Simulation summary

[PBEsol] BaTa2F6 (space group P-31m): electron effective mass = 0.31 m₀
[mTASK] monoclinic ordered Sb₂S₀.₅Se₀.₅Te₂ (space group No. 8): harmonic average of the effective mass of holes over crystal directions = 0.243 m₀
[HSE06] orthorhombic Zr₂Zn₃In (space group No. 25): Debye temperature derived from elastic moduli = 388.0 K
[r2SCAN] tetragonal ordered Mg₀.₂Zn₀.₈Te (space group No. 82): ρ_calc = 5.186 g/cm³, mean nearest-neighbour distance = 2.664 angstrom, lattice constant a = 9.775 angstrom, cell parameter along the c axis = 6.191 angstrom, mean bond length at the Te site for 4-fold coordination = 2.679 angstrom
[r2SCAN] tetragonal ordered HgS₀.₅Te₀.₅ (space group No. 115): lattice constant a = 4.433 angstrom, cell parameter along the c axis = 6.224 angstrom, ρ_calc = 7.613 g/cm³, mean nearest-neighbour distance = 2.663 angstrom, shortest Hg–X distance (X in the first shell) = 2.614 angstrom, first-shell Hg bond distance (max.) = 2.810 angstrom
[PBEsol] rhombohedral Mn₃HgTe₄ (space group No. 160) (remark: not the ground state): net magnetization = 1.84 Bohr magnetons per atom
[TM] tetragonal Sr₃PbTe₄ (space group No. 123): formation energy per atom = -1.45 eV per atom
[HISS+SOC] trigonal BaZnOSe (space group No. 156): lowest ω_opt(Γ) (< 0 if imaginary) = 77.55 cm^-1